| formula | symmetry | case | functional | result |
|---|---|---|---|---|
| CoFe3Mo | Cm | - | MACE-MPA-0 (machine-learned potential) | compression modulus 197 GPa |
| Pd4AlHfCd2 | P4/mmm | superlattice, 1/1 stacking | r²SCAN | crystal density 10.78 g/cm3; mean nearest-neighbor separation 2.760 Å; a 4.622 Å; lattice parameter c 6.170 Å; mean Hf–neighbor distance (8 nearest neighbors) 2.817 Å; mean Al–neighbor distance (8 nearest neighbors) 2.742 Å |
| ordered Zn0.5Cd0.5CN2 | R-3m | superlattice, 1/1 stacking | r²SCAN | optical transition energy (median) 7.412 eV |
| Cu2SnIn | P-6m2 | superlattice, 3/3 stacking | PBEsol | density of electronic states g(E) within roughly 0.4 eV on either side of the Fermi level 0.364 states/eV per atom |
| ordered Y2CSe0.5S0.5 | R3m | superlattice, 1/1 stacking | r²SCAN | me* 0.30 mₑ |
| ordered Cu3Si0.5Ge0.5 | P21/m | superlattice, 2/2 stacking | PET-MAD-S 1.6 (machine-learned potential) | shear modulus (VRH average) 55.93 GPa; Hill Young's modulus EH 147.1 GPa; isotropic Poisson ratio (VRH) 0.315; polycrystalline longitudinal elastic wave velocity vl 4.972 km/s; transverse sound velocity vt of the polycrystalline aggregate 2.584 km/s; elastic Debye temperature θD 376.7 K |
| ZrGe2 | Cmcm | - | PET-MAD-S 1.6 (machine-learned potential) | formation energy -0.63 eV per atom |
| NiCoIr2Sc4 | R-3m | superlattice, 1/1 stacking | LDA | calculated bandgap energy 0.00 eV |